DFT results

Q: What does PBE+U give for orthorhombic Ni<sub>3</sub>As<sub>2</sub>O<sub>8</sub>?
A: The magnetic moment per atom is 0.00 Bohr magnetons per atom.